DFT results

According to LDA, MgCd2ZnSe4 [R3m] (remark: doubtful: the cell isn't fully relaxed) has a formation energy per atom of -0.71 eV atom⁻¹. At the PBE level, AlGaInN3 [P3m1, No. 156] (remark: doubtful: it includes the strain energy of another functional's geometry) shows a formation energy per atom of -0.45 eV atom⁻¹. According to PBE, Si2CGe [P3m1, No. 156] has a formation energy per atom of 0.34 eV atom⁻¹. According to r²SCAN, BiSnIn4Au6 [C2/m, No. 12] (remark: doubtful: it includes the strain energy of another functional's geometry) has a formation energy per atom of -0.06 eV atom⁻¹. According to PET-OMAD-S (machine-learned potential), rock-salt LiCl [Fm-3m] (remark: doubtful: it includes the strain energy of another functional's geometry) has a formation energy per atom of -1.87 eV atom⁻¹. Experimentally, LiCl (Fm-3m) has a formation enthalpy of -96 kcal/mol (NaCl structure, 298 K). At the SCAN level, HfSiC2 [P3m1, No. 156] shows a formation energy per atom of -0.19 eV atom⁻¹. At the PBEsol level, InB2P2As [I-4m2, No. 119] shows a formation energy per atom of 0.04 eV atom⁻¹. At the PET-OMat-S (machine-learned potential) level, SnHfS4 [Cmmm, No. 65] shows a formation energy per atom of -0.84 eV atom⁻¹. According to r²SCAN, VLuNaO4 [I4mm, No. 107] (remark: doubtful: it includes the strain energy of another functional's geometry) has a formation energy per atom of -2.89 eV atom⁻¹. At the PBEsol level, ScInO3 [R32, No. 155] shows a formation energy per atom of -2.74 eV atom⁻¹. At the rev-vdW-DF2 level, Sn3SiGe4 [P-43m] shows a formation energy per atom of 0.07 eV atom⁻¹. At the PBE+D3(BJ) level, MoWSe2Te2 [P-6m2, No. 187] shows a formation energy per atom of -0.38 eV atom⁻¹.